Simulation summary

rev-vdW-DF2 predicts that Ru(cyclo[CCHCHCHCHCH])(chd) adsorbed on Al-terminated RuAl(100) (chd: 1,3-cyclohexadiene) has a smallest bond length between Ru of the adsorbate and Al of the surface of 2.56 Å, a shortest Ru-Ru bond length at the adsorbate/surface interface of 3.04 Å, a smallest bond length between C of the adsorbate and Al of the surface of 2.20 Å, a longest ruthenium-carbon bond length in the adsorbate of 2.33 Å and a longest C-C bond length in the adsorbate of 1.53 Å.